RPBE ΔSCF on r2SCAN+rVV10 geometries run on clean Mo(110) surface, Cl atom (bonded to Si, and to Mo of the surface; one of 2 alike) of intact adsorbed Si(nPr)Cl3, coverage = 0.89/nm2 (remark: not checked against measurements; at best metastable, as a reacted form is lower) finished: core-level Cl 2p3/2 binding-energy shift (relative to Cl bonded to Si in gaseous Si(nPr)Cl3, after adding the adsorbate-free surface's work function) = -1.04 eV
ωB97M-V/SMD//B3LYP-D4 run on the aqueous cleavage of the Si-O bond of Si(OH)F2-OH by HF with H3O⁺, 3 further explicit waters, etchant at 1 mol/L, its parts already together, associative path (remark: this method missed its lab check) finished: product complex (PC) electronic energy relative to infinitely separated reactants = -66.9 kJ/mol
PBEsol ΔSCF on r2SCAN geometries run on bixbyite In₂O₃ (Ia3̄), Na_In, charge -2, on the In site with 6 O at 2.18 Å, atom: O with 3 In at 2.07 to 2.16 Å and 1 Na at 2.34 Å, 2.3 Å from the defect (remark: such values missed their lab check) finished: O 1s core-level shift relative to the perfect crystal = -1.20 eV
ωB97M-V//r2SCAN+rVV10 run on otherwise H-terminated Si(001)-(2×1), reaction SiH2Cl2(g) → SiH2Cl* + Cl* (dissociative adsorption; SiH2Cl goes to the C atom and Cl to the Si atom) at the two atoms of one dimer (bare Si and bare C), surface cell area 2.36 nm² (remark: r2SCAN+rVV10 missed its lab check on barriers) finished: Ea from the adsorbed state = 0.08 eV, saddle-point energy relative to the separated reactants = -0.46 eV, reverse barrier height Eb,rev = 2.07 eV, ΔE‡_overall, largest rise from any state to a subsequent one = 0.08 eV
r2SCAN+rVV10 on rescaled r2SCAN geometries run on CoAl (Pm-3m), F trapped at a vacancy of Al, F next to 4 Al and 1 Co, one Co atom moved from its own site to a site of Al, including the vacancy's formation, F taken from HF with release of H2, removed Al referred to the pure element (remark: not checked against measurements; run without spin, though r2SCAN would give the crystal moments; run without spin, though it lies lower with spin) finished: solution energy without ZPE correction = 4.87 eV, solution energy E_sol with r²SCAN ZPE = 4.79 eV
HSE06 on r2SCAN geometries run on InGaZnO₄ in the amorphous phase, Ga atom (bonded to 4 O; 3.49 Å from the defect) at an O vacancy (charge 0; the missing O was bonded to 3 In; nearest metals In at 1.7 Å, In at 1.8 Å, In at 2.1 Å, Zn at 3.1 Å and In at 3.2 Å) (remark: such values missed their lab check; a learned potential made the glass) finished: C_Q (e²qQ/h) of ⁷¹Ga = -16.1 MHz
harmonic transition-state theory on optB88-vdW//rev-vdW-DF2 run on step MoF₆* + H* → MoF₅* + HF* on the Si-terminated (112) facet of the tetragonal phase of MoSi₂ (remark: the same calculation in rev-vdW-DF2 missed its lab check on barriers; a much lower path may exist; only an estimate, as no saddle converged; further bonds break past the saddle) finished: base-10 logarithm of the per-site forward rate constant in s⁻¹ at 200 °C and unit coverages = -11.7, base-10 logarithm of the per-site forward rate constant in s⁻¹ at 300 °C and unit coverages = -7.2, base-10 logarithm of the per-site forward rate constant in s⁻¹ at 400 °C and unit coverages = -4.0, log10(k_rev/s⁻¹) at 300 °C, per site at unit coverages = 0.7
HSE06 on r2SCAN geometries run on In-Ga-Zn oxide (amorphous, 3:1:1 metal atomic ratio), In atom (bonded to 6 O at 2.08 to 2.27 Å), undefected host, quenched structure no. 1 (remark: such values missed their lab check, which had only other elements; a learned potential made the glass) finished: ¹¹⁵In nuclear quadrupole coupling constant (C_Q) = 108 MHz